First-principles data

With r²SCAN+rVV10, we obtain for cubic Mn4H7 (P-43m) a ΔH_f of -0.08 eV atom⁻¹. With DFT (r2SCAN), we obtain for Cs4IrO5 (I4) a ΔH_f of -1.29 eV atom⁻¹. With DFT (r2SCAN), we obtain for orthorhombic Mg3Pd4Au (Pmmm) a ΔH_f of -0.64 eV atom⁻¹. With DFT (r2SCAN), we obtain for tetragonal Cu2Ag3 (P4/nmm) a ΔH_f of 0.04 eV atom⁻¹. Calculations on rhombohedral RhTe6Br3 (R-3c) with HSE06+D3 yield a ΔH_f of -0.36 eV atom⁻¹. Calculations on monoclinic CoTi2Te4 (C2/m) with DFT (r2SCAN) yield a ΔH_f of -0.64 eV atom⁻¹. Calculations on Y3Cu4Si4 (Immm) with r²SCAN+rVV10 yield a ΔH_f of -0.69 eV atom⁻¹. Calculations on orthorhombic LiBaGe2 (Pnma) with DFT (r2SCAN) yield a ΔH_f of -0.62 eV atom⁻¹. With r²SCAN+rVV10, we obtain for monoclinic Cd3AsI2Cl (Pm) a ΔH_f of -0.63 eV atom⁻¹. Calculations on Sc3GeS2 (Immm) with DFT (PBEsol) yield a ΔH_f of -1.66 eV atom⁻¹. With DFT (PBEsol), we obtain for T2-V5SiB2 a ΔH_f of -0.74 eV atom⁻¹. Calculations on tetragonal Rb3CuO2 (P4_12_12) with hybrid DFT (HSE06) yield a ΔH_f of -0.98 eV atom⁻¹.